DFT results

formula  case  theory  remark  lower limit of lg(r_TiN(100)/r_Si$_3$N$_4$) at 250 °C  lower limit of lg(r_TiN(100)/r_Si$_3$N$_4$) at 350 °C  upper-bound log10 uptake-rate ratio TiN(100)/Si$_3$N$_4$ at 250 °C  upper-bound log10 uptake-rate ratio TiN(100)/Si$_3$N$_4$ at 350 °C
clean TiN(100) versus NH$_2$/NH-terminated amorphous Si$_3$N$_4$ (4.3 and 4.3 nm⁻², respectively)  initial uptake of tricarbonyl(trimethylenemethane)ruthenium after the inhibitor trichloro(propyl)silane (100 Pa; a full layer wherever it stays), partial pressure of the precursor: 10 Pa  transition-state theory on r²SCAN+rVV10 (no better than guessing on published processes)  this method missed its lab check on sticking probabilities; first steps on ideal surfaces, not a film's selectivity; one patch of a glass that a learned potential made; the limits are for a further step that takes 1 s or no time; the slab has a lower form; this approach missed its lab check on selectivity; uptake on Si3N4 is rough; uptake on TiN(100) is rough  11.6  7.6  12.7  10.3